Computed values

rev-vdW-DF2 predicts that an ordered monolayer of the carboxylic acid C13H10O2 (R-COOH → RCOO* + ½ H2, R = biphenyl-4-yl) on clean iridium (111) surface (4.49 molecules per nm², 2 per cell) has an average number of bonds to the surface of 2 per molecule and an average O–Ir bond length (molecule–surface) of 2.11 Å. rev-vdW-DF2 predicts that an ordered monolayer of the amine C6H7N (R-NH2 → RNH2*, R = phenyl) on clean rhenium (0001) surface (5.08 molecules per nm², 2 per cell) (remark: not every molecule is bonded to the surface) has an average number of bonds to the surface of 0.5 per molecule and a N(molecule)–Re(surface) bond length of 2.32 Å. rev-vdW-DF2 gives an ordered monolayer of the phosphonic acid C6H7O3P (R-PO(OH)2 → RPO3H* + H*, R = phenyl, H* on a surface anion) on unpassivated (110) face of rutile-structured GeO2 (3.74 molecules per nm², 2 per cell) (remark: sensitive to the slab's thickness; a proton has passed between the heads, so the equation gives their average form) an average number of bonds to the surface of 1.5 per molecule and an average O–Ge bond length (molecule–surface) of 1.95 Å. rev-vdW-DF2 predicts that an ordered monolayer of the phosphonic acid C6H7O3P (R-PO(OH)2 → RPO3H* + ½ H2, R = phenyl) on clean rhodium (111) surface (4.02 molecules per nm², 2 per cell) has an average number of bonds to the surface of 2 per molecule and an average O–Rh bond length (molecule–surface) of 2.12 Å. rev-vdW-DF2 gives an ordered monolayer of the phosphonic acid C12H11O3P (R-PO(OH)2 → RPO3H* + ½ H2, R = biphenyl-4-yl) on clean aluminum (111) surface (4.15 molecules per nm², 2 per cell) (remark: a proton has passed between the heads, so the equation gives their average form) an average number of bonds to the surface of 2 per molecule and an average O–Al bond length (molecule–surface) of 1.93 Å. rev-vdW-DF2 predicts that an ordered monolayer of the thiol C12H10S (R-SH → RS* + ½ H2, R = biphenyl-4-yl) on clean tantalum (110) surface (4.35 molecules per nm², 2 per cell) has an average number of bonds to the surface of 4 per molecule and an average S–Ta bond length (molecule–surface) of 2.65 Å.